Simulation summary

Task: estimate the r²SCAN result for F substituting for O neighboring C substituting for O in m-hafnium oxide (lowest-energy structure taken separately for each charge) (remark: the supercell may bias an open shell's anisotropy; not checked against measurements).
Answer: slope of the formation energy with tensile biaxial strain in the (001) plane (charge +2, Fermi level at the valence band top) -69 meV/% and slope of the formation energy with tensile strain under uniaxial stress along [100] (charge +2, Fermi level at the valence band top) 18 meV/%